Simulation summary

Calculations on the (021) Nb₃C surface in No. 59 with r2SCAN yield a WF of 3.95 eV. Calculations on the (11̄1) Cu₆Zn₂Ge surface in No. 2 with r2SCAN yield a WF of 4.76 eV. With r2SCAN, we obtain for the (0001) Co₃Sn₂S₂ surface in No. 166 a WF of 4.93 eV. With r2SCAN+rVV10, we obtain for the (151) Fe₅Sn surface in No. 65 a WF of 4.47 eV. With r2SCAN, we obtain for the (112) La₂Cu₂Al surface in No. 71 a WF of 3.21 eV. With r2SCAN, we obtain for the (001) MgNbAg surface in No. 129 a WF of 3.63 eV. Calculations on the (107) surface of Tc2Al in I4/mmm with PBEsol yield a WF of 4.19 eV. With r2SCAN, we obtain for the (110) OsSi₂ surface in No. 64 a WF of 4.92 eV. With r2SCAN, we obtain for the (201) Mn₂Pd₅Zn surface in No. 55 a WF of 4.59 eV. Calculations on the (01-18) surface of Pt3ZnB in R-3m with r2SCAN yield a WF of 5.09 eV. With r2SCAN, we obtain for the (101) Na₂Pt₄Sb₃ surface in No. 64 a WF of 4.07 eV. Calculations on the (311̄) Sr₂OsTaO₆ surface in No. 12 with r2SCAN yield a WF of 3.87 eV. With PBEsol, we obtain for the (20-1) surface of Ho2Re2C3 in C2/m a WF of 2.71 eV. With r2SCAN, we obtain for the (111) Mn₃Fe₂₀B₆ surface in No. 225 a WF of 4.20 eV. Calculations on the (101̄2) AlB2-type MgB₂ surface with r2SCAN yield a WF of 3.52 eV. Calculations on the (011̄5) MgTi₃Co₄ surface in No. 166 with r2SCAN yield a WF of 3.79 eV.